Simulation summary

an N vacancy near the interface of SiO2 on Si3N4 (model 2), 2.2 Å into the amorphous Si3N4 from interface 2, at a site bonded to 3 Si by HSE06 (remark: one site in one model; not converged with the cell's size; this method missed its lab check; includes rebonding) => 1D configuration coordinate offset ΔQ, charge states +3/+1 9.6 amu^½ Å